First-principles data

a short-circuited W(110)/HfO2(001)/W(110) capacitor with a polar Pca2_1 film (8 cation planes thick, bcc W strained to fit the film, abrupt single-domain model, polarization counted from cubic fluorite, with 1/2 O removed for each outermost cation at its top interface, polarized toward the top interface) was studied in RPBE on r2SCAN+rVV10 geometries (remark: not checked against measurements; includes any change in the interface's reconstruction), where its formation energy of the O-deficient interface from the stoichiometric one, referenced to O2 at 0 K without correction equals 4.03 eV per O removed. Within r²SCAN, an O vacancy (charge +2) in amorphous Ga-Zn-O with Ga:Zn = 1:5 (remark: not checked against measurements; a learned potential made the glass; without the cell's charged background, about 0.2 eV higher per unit of positive charge; with the core hole its sign may differ; some sites include a lasting rearrangement of the glass) is found to have an initial-state O 1s ⟨EB(with defect) − EB(without defect)⟩ over the same O atoms within 4 Å of the defect (average of 29 sites) of 0.21 eV, a defect-induced change in the average initial-state 1s binding energy of the same oxygen atoms within 4 Å of the defect (minimum across 29 sites) of -0.09 eV and an initial-state ΔEB(O 1s) (mean for the defect's O neighbors within 4 Å, referenced to the same atoms in the defect-free cell, highest of 29 sites) of 0.39 eV.